Computed values

[r2SCAN+rVV10] tetragonal polymorph of Hf₀.₅Zr₀.₅O₂ (P42/nmc) with 6.25% of its cation sites taken by La and 6.25% by Ta, on a (001) polar-phase template at +2% epitaxial strain, in its own energetically favored orientation, one Hf₁₄Zr₁₄La₂Ta₂O₆₄ quasirandom configuration (remark: the tetragonal cell is distorted, and is tetragonal only on average): effective coordination number of La = 6.9, mean bond length of La = 2.379 Å, effective coordination number of Hf = 6.4, mean bond length of Hf = 2.118 Å, effective coordination number of Zr = 6.3, mean bond length of Zr = 2.129 Å
[harmonic transition-state theory on RPBE//rev-vdW-DF2] reaction Al(CH3)(Cp)* → Al(CH3)* + (Cp)* on Al/Ru-terminated RuAl(110) (remark: an adsorbate's ring lies on the surface, and has nearly left its metal): log10 of the forward rate constant in s⁻¹ (200 °C) = 12.2, log10 of the forward rate constant in s⁻¹ (300 °C) = 12.3, log10 of the forward rate constant in s⁻¹ (400 °C) = 12.5